{"formula": "stannite-type copper magnesium tin sulfide", "case": "p-type carriers", "xc": "HSE06+SOC", "thermopower S with 1e+18 carriers/cm³ at 600 K [μV/K]": 702, "thermopower S with 1e+19 carriers/cm³ at 600 K [μV/K]": 504, "thermopower S with 1e+20 carriers/cm³ at 600 K [μV/K]": 309, "thermopower S with 1e+21 carriers/cm³ at 600 K [μV/K]": 135}
{"formula": "NO3Br", "sg": "P212121", "case": "holes", "xc": "HSE06+SOC", "thermopower S with 1e+18 carriers/cm³ at 600 K [μV/K]": 685, "thermopower S with 1e+19 carriers/cm³ at 600 K [μV/K]": 487, "thermopower S with 1e+20 carriers/cm³ at 600 K [μV/K]": 293, "thermopower S with 1e+21 carriers/cm³ at 600 K [μV/K]": 133}
{"formula": "Ca2Nb2O7", "sg": "P21", "case": "holes", "xc": "r2SCAN+SOC", "remark": "The holes are so heavy that they may hop rather than move in bands, which the calculation assumes", "thermopower S with 1e+18 carriers/cm³ at 600 K [μV/K]": 793, "thermopower S with 1e+19 carriers/cm³ at 600 K [μV/K]": 594, "thermopower S with 1e+20 carriers/cm³ at 600 K [μV/K]": 396, "thermopower S with 1e+21 carriers/cm³ at 600 K [μV/K]": 200}
{"formula": "silver tin telluride Ag2SnTe3", "sg": "Cmc21", "case": "p-type carriers", "xc": "HSE06+SOC", "thermopower S with 1e+18 carriers/cm³ at 600 K [μV/K]": 333, "thermopower S with 1e+19 carriers/cm³ at 600 K [μV/K]": 332, "thermopower S with 1e+20 carriers/cm³ at 600 K [μV/K]": 168, "thermopower S with 1e+21 carriers/cm³ at 600 K [μV/K]": 57}
{"formula": "glaserite-type V2ScK3O8", "case": "p-type carriers", "xc": "r2SCAN+SOC", "thermopower S with 1e+18 carriers/cm³ at 600 K [μV/K]": 819, "thermopower S with 1e+19 carriers/cm³ at 600 K [μV/K]": 620, "thermopower S with 1e+20 carriers/cm³ at 600 K [μV/K]": 422, "thermopower S with 1e+21 carriers/cm³ at 600 K [μV/K]": 224}
{"formula": "strontium niobium oxide SrNb6O16", "sg": "Amm2", "case": "p-type carriers", "xc": "r2SCAN+SOC", "thermopower S with 1e+18 carriers/cm³ at 600 K [μV/K]": 724, "thermopower S with 1e+19 carriers/cm³ at 600 K [μV/K]": 526, "thermopower S with 1e+20 carriers/cm³ at 600 K [μV/K]": 328, "thermopower S with 1e+21 carriers/cm³ at 600 K [μV/K]": 141}
{"formula": "ordered Ga0.5Al0.5N", "sg": "I-42d", "case": "p-type carriers", "xc": "r2SCAN+SOC", "thermopower S with 1e+18 carriers/cm³ at 600 K [μV/K]": 770, "thermopower S with 1e+19 carriers/cm³ at 600 K [μV/K]": 572, "thermopower S with 1e+20 carriers/cm³ at 600 K [μV/K]": 374, "thermopower S with 1e+21 carriers/cm³ at 600 K [μV/K]": 187}
{"formula": "TeSe2", "sg": "R-3m", "case": "holes", "xc": "r2SCAN+SOC", "remark": "The undoped crystal's own electrons and holes change the coefficient by 10 μV/K or more up to 10¹⁹ per cm³ at 300 K, up to 10²⁰ at 600 K and up to 10²⁰ at 900 K, and the second set's often at heavier doping and lower temperature too. Those values, of which some even have their sign reversed, hang on the gap, and on giving electrons and holes the same relaxation time. r2SCAN usually makes a gap too narrow. HSE06 gives these bands a gap of 0.21 eV", "thermopower S with 1e+18 carriers/cm³ at 600 K [μV/K]": -25, "thermopower S with 1e+19 carriers/cm³ at 600 K [μV/K]": 109, "thermopower S with 1e+20 carriers/cm³ at 600 K [μV/K]": 293, "thermopower S with 1e+21 carriers/cm³ at 600 K [μV/K]": 136}
{"formula": "strontium zinc nitride Sr2ZnN2", "sg": "I4/mmm", "case": "mobile electrons", "xc": "r2SCAN+SOC", "remark": "The undoped crystal's own electrons and holes change the coefficient by 10 μV/K or more up to 10¹⁸ per cm³ at 900 K, and the second set's often at heavier doping and lower temperature too. Those values hang on the gap, and on giving electrons and holes the same relaxation time. r2SCAN usually makes a gap too narrow. HSE06 gives these bands a gap of 1.64 eV", "thermopower S with 1e+18 carriers/cm³ at 600 K [μV/K]": -615, "thermopower S with 1e+19 carriers/cm³ at 600 K [μV/K]": -422, "thermopower S with 1e+20 carriers/cm³ at 600 K [μV/K]": -260, "thermopower S with 1e+21 carriers/cm³ at 600 K [μV/K]": -151}
{"formula": "silver indium selenide AgIn5Se8", "sg": "P-42m", "case": "mobile electrons", "xc": "r2SCAN+SOC", "remark": "The undoped crystal's own electrons and holes change the coefficient by 10 μV/K or more up to 10¹⁸ per cm³ at 900 K, and the second set's often at heavier doping and lower temperature too. Those values hang on the gap, and on giving electrons and holes the same relaxation time. r2SCAN usually makes a gap too narrow. HSE06 gives these bands a gap of 1.19 eV", "thermopower S with 1e+18 carriers/cm³ at 600 K [μV/K]": -330, "thermopower S with 1e+19 carriers/cm³ at 600 K [μV/K]": -154, "thermopower S with 1e+20 carriers/cm³ at 600 K [μV/K]": -51}
{"formula": "AgAsO3", "sg": "C2/m", "case": "p-type carriers", "xc": "r2SCAN+SOC", "remark": "The undoped crystal's own electrons and holes change the coefficient by 10 μV/K or more up to 10¹⁹ per cm³ at 900 K, and the second set's often at heavier doping and lower temperature too. Those values, of which some even have their sign reversed, hang on the gap, and on giving electrons and holes the same relaxation time. r2SCAN usually makes a gap too narrow. HSE06 gives these bands a gap of 1.97 eV", "thermopower S with 1e+18 carriers/cm³ at 600 K [μV/K]": 703, "thermopower S with 1e+19 carriers/cm³ at 600 K [μV/K]": 509, "thermopower S with 1e+20 carriers/cm³ at 600 K [μV/K]": 312, "thermopower S with 1e+21 carriers/cm³ at 600 K [μV/K]": 128}
{"formula": "PdCaP2O7", "sg": "Imma", "case": "mobile electrons", "xc": "HSE06+SOC", "thermopower S with 1e+18 carriers/cm³ at 600 K [μV/K]": -742, "thermopower S with 1e+19 carriers/cm³ at 600 K [μV/K]": -543, "thermopower S with 1e+20 carriers/cm³ at 600 K [μV/K]": -345, "thermopower S with 1e+21 carriers/cm³ at 600 K [μV/K]": -145}
{"formula": "barium hafnium oxide Ba6HfO8", "sg": "Fm-3m", "case": "p-type carriers", "xc": "HSE06+SOC", "thermopower S with 1e+18 carriers/cm³ at 600 K [μV/K]": 776, "thermopower S with 1e+19 carriers/cm³ at 600 K [μV/K]": 578, "thermopower S with 1e+20 carriers/cm³ at 600 K [μV/K]": 382, "thermopower S with 1e+21 carriers/cm³ at 600 K [μV/K]": 196}
{"formula": "yttrium aluminum titanium oxide YAlTiO5", "sg": "Pbam", "case": "p-type carriers", "xc": "HSE06+SOC", "remark": "The holes are so heavy that they may hop rather than move in bands, which the calculation assumes", "thermopower S with 1e+18 carriers/cm³ at 600 K [μV/K]": 825, "thermopower S with 1e+19 carriers/cm³ at 600 K [μV/K]": 627, "thermopower S with 1e+20 carriers/cm³ at 600 K [μV/K]": 428, "thermopower S with 1e+21 carriers/cm³ at 600 K [μV/K]": 231}
{"formula": "intermetallic HfBe5", "sg": "P6/mmm", "case": "p-type carriers", "xc": "r2SCAN+SOC", "remark": "The undoped crystal's own electrons and holes change the coefficient by 10 μV/K or more up to 10²¹ per cm³ at 300 K, up to 10²¹ at 600 K and up to 10²¹ at 900 K, and the second set's often at heavier doping and lower temperature too. Those values hang on the overlap, and on giving electrons and holes the same relaxation time. HSE06 gives these bands no gap", "thermopower S with 1e+18 carriers/cm³ at 600 K [μV/K]": 16, "thermopower S with 1e+19 carriers/cm³ at 600 K [μV/K]": 16, "thermopower S with 1e+20 carriers/cm³ at 600 K [μV/K]": 16, "thermopower S with 1e+21 carriers/cm³ at 600 K [μV/K]": 17}
{"formula": "La4SiO8", "sg": "Pnma", "case": "p-type carriers", "xc": "r2SCAN+SOC", "thermopower S with 1e+18 carriers/cm³ at 600 K [μV/K]": 763, "thermopower S with 1e+19 carriers/cm³ at 600 K [μV/K]": 565, "thermopower S with 1e+20 carriers/cm³ at 600 K [μV/K]": 366, "thermopower S with 1e+21 carriers/cm³ at 600 K [μV/K]": 170}
{"formula": "LiH2PO2", "sg": "C2/m", "case": "electrons", "xc": "r2SCAN+SOC", "thermopower S with 1e+18 carriers/cm³ at 600 K [μV/K]": -678, "thermopower S with 1e+19 carriers/cm³ at 600 K [μV/K]": -480, "thermopower S with 1e+20 carriers/cm³ at 600 K [μV/K]": -285, "thermopower S with 1e+21 carriers/cm³ at 600 K [μV/K]": -115}
{"formula": "thorium nitride bromide", "sg": "P4/nmm", "case": "mobile electrons", "xc": "HSE06+SOC", "thermopower S with 1e+18 carriers/cm³ at 600 K [μV/K]": -519, "thermopower S with 1e+19 carriers/cm³ at 600 K [μV/K]": -323, "thermopower S with 1e+20 carriers/cm³ at 600 K [μV/K]": -145}
{"formula": "Mg2Ge2As3P", "sg": "C2", "case": "mobile electrons", "xc": "HSE06+SOC", "thermopower S with 1e+18 carriers/cm³ at 600 K [μV/K]": -570, "thermopower S with 1e+19 carriers/cm³ at 600 K [μV/K]": -387, "thermopower S with 1e+20 carriers/cm³ at 600 K [μV/K]": -241, "thermopower S with 1e+21 carriers/cm³ at 600 K [μV/K]": -110}
{"formula": "KCa4(BO3)3", "sg": "Ama2", "case": "holes", "xc": "r2SCAN+SOC", "thermopower S with 1e+18 carriers/cm³ at 600 K [μV/K]": 740, "thermopower S with 1e+19 carriers/cm³ at 600 K [μV/K]": 542, "thermopower S with 1e+20 carriers/cm³ at 600 K [μV/K]": 344, "thermopower S with 1e+21 carriers/cm³ at 600 K [μV/K]": 144}
{"formula": "intermetallic SrMg5Bi4", "sg": "P-3m1", "case": "mobile electrons", "xc": "HSE06+SOC", "thermopower S with 1e+18 carriers/cm³ at 600 K [μV/K]": -88, "thermopower S with 1e+19 carriers/cm³ at 600 K [μV/K]": -111, "thermopower S with 1e+20 carriers/cm³ at 600 K [μV/K]": -161, "thermopower S with 1e+21 carriers/cm³ at 600 K [μV/K]": -36}
{"formula": "yttrium orthosilicate", "sg": "P21/c", "case": "mobile electrons", "xc": "r2SCAN+SOC", "thermopower S with 1e+18 carriers/cm³ at 600 K [μV/K]": -673, "thermopower S with 1e+19 carriers/cm³ at 600 K [μV/K]": -475, "thermopower S with 1e+20 carriers/cm³ at 600 K [μV/K]": -284, "thermopower S with 1e+21 carriers/cm³ at 600 K [μV/K]": -126}
{"formula": "VAg3Se3S", "sg": "R3m", "case": "mobile electrons", "xc": "r2SCAN+SOC", "remark": "The undoped crystal's own electrons and holes change the coefficient by 10 μV/K or more up to 10¹⁹ per cm³ at 600 K and up to 10²⁰ at 900 K, and the second set's often at heavier doping and lower temperature too. Those values, of which some even have their sign reversed, hang on the gap, and on giving electrons and holes the same relaxation time. r2SCAN usually makes a gap too narrow. HSE06 gives these bands a gap of 1.53 eV; The electrons are so heavy that they may hop rather than move in bands, which the calculation assumes", "thermopower S with 1e+18 carriers/cm³ at 600 K [μV/K]": -172, "thermopower S with 1e+19 carriers/cm³ at 600 K [μV/K]": -644, "thermopower S with 1e+20 carriers/cm³ at 600 K [μV/K]": -459, "thermopower S with 1e+21 carriers/cm³ at 600 K [μV/K]": -258}
{"formula": "SrCaMgAsP", "sg": "Cmc21", "case": "electrons", "xc": "r2SCAN+SOC", "thermopower S with 1e+18 carriers/cm³ at 600 K [μV/K]": -495, "thermopower S with 1e+19 carriers/cm³ at 600 K [μV/K]": -300, "thermopower S with 1e+20 carriers/cm³ at 600 K [μV/K]": -128, "thermopower S with 1e+21 carriers/cm³ at 600 K [μV/K]": -56}
{"formula": "SrAgTeF", "sg": "P4/nmm", "case": "holes", "xc": "r2SCAN+SOC", "thermopower S with 1e+18 carriers/cm³ at 600 K [μV/K]": 580, "thermopower S with 1e+19 carriers/cm³ at 600 K [μV/K]": 382, "thermopower S with 1e+20 carriers/cm³ at 600 K [μV/K]": 196, "thermopower S with 1e+21 carriers/cm³ at 600 K [μV/K]": 86}
{"formula": "magnesium gallium telluride MgGa2Te4", "sg": "I-4", "case": "p-type carriers", "xc": "HSE06+SOC", "thermopower S with 1e+18 carriers/cm³ at 600 K [μV/K]": 601, "thermopower S with 1e+19 carriers/cm³ at 600 K [μV/K]": 403, "thermopower S with 1e+20 carriers/cm³ at 600 K [μV/K]": 214, "thermopower S with 1e+21 carriers/cm³ at 600 K [μV/K]": 74}
{"formula": "RuAsP", "sg": "Pmn21", "case": "mobile electrons", "xc": "HSE06+SOC", "thermopower S with 1e+18 carriers/cm³ at 600 K [μV/K]": -601, "thermopower S with 1e+19 carriers/cm³ at 600 K [μV/K]": -403, "thermopower S with 1e+20 carriers/cm³ at 600 K [μV/K]": -214, "thermopower S with 1e+21 carriers/cm³ at 600 K [μV/K]": -72}
{"formula": "intermetallic SmMgTl", "sg": "P-62m", "case": "mobile electrons", "xc": "r2SCAN+SOC", "remark": "The undoped crystal's own electrons and holes change the coefficient by 10 μV/K or more up to 10²⁰ per cm³ at 300 K, up to 10²¹ at 600 K and up to 10²¹ at 900 K, and the second set's often at heavier doping and lower temperature too. Those values hang on the overlap, and on giving electrons and holes the same relaxation time. r2SCAN can close a real gap. In the DFT code and without spin-orbit coupling, HSE06 gives these bands no gap", "thermopower S with 1e+18 carriers/cm³ at 600 K [μV/K]": -36, "thermopower S with 1e+19 carriers/cm³ at 600 K [μV/K]": -37, "thermopower S with 1e+20 carriers/cm³ at 600 K [μV/K]": -49, "thermopower S with 1e+21 carriers/cm³ at 600 K [μV/K]": -67}
{"formula": "La6Ge3S14", "sg": "P3", "case": "mobile electrons", "xc": "HSE06+SOC", "thermopower S with 1e+18 carriers/cm³ at 600 K [μV/K]": -595, "thermopower S with 1e+19 carriers/cm³ at 600 K [μV/K]": -397, "thermopower S with 1e+20 carriers/cm³ at 600 K [μV/K]": -204, "thermopower S with 1e+21 carriers/cm³ at 600 K [μV/K]": -47}
{"formula": "spinel-type Al2HgSe4", "case": "p-type carriers", "xc": "HSE06+SOC", "thermopower S with 1e+18 carriers/cm³ at 600 K [μV/K]": 692, "thermopower S with 1e+19 carriers/cm³ at 600 K [μV/K]": 494, "thermopower S with 1e+20 carriers/cm³ at 600 K [μV/K]": 299, "thermopower S with 1e+21 carriers/cm³ at 600 K [μV/K]": 117}
{"formula": "Li2BaMgP2O8", "sg": "P-3", "case": "p-type carriers", "xc": "r2SCAN+SOC", "thermopower S with 1e+18 carriers/cm³ at 600 K [μV/K]": 839, "thermopower S with 1e+19 carriers/cm³ at 600 K [μV/K]": 641, "thermopower S with 1e+20 carriers/cm³ at 600 K [μV/K]": 443, "thermopower S with 1e+21 carriers/cm³ at 600 K [μV/K]": 246}
{"formula": "strontium platinum oxide SrPtO3", "sg": "Cmcm", "case": "mobile electrons", "xc": "r2SCAN+SOC", "remark": "The undoped crystal's own electrons and holes change the coefficient by 10 μV/K or more up to 10¹⁸ per cm³ at 900 K, and the second set's often at heavier doping and lower temperature too. Those values hang on the gap, and on giving electrons and holes the same relaxation time. r2SCAN usually makes a gap too narrow. HSE06 gives these bands a gap of 2.86 eV", "thermopower S with 1e+18 carriers/cm³ at 600 K [μV/K]": -784, "thermopower S with 1e+19 carriers/cm³ at 600 K [μV/K]": -586, "thermopower S with 1e+20 carriers/cm³ at 600 K [μV/K]": -388, "thermopower S with 1e+21 carriers/cm³ at 600 K [μV/K]": -197}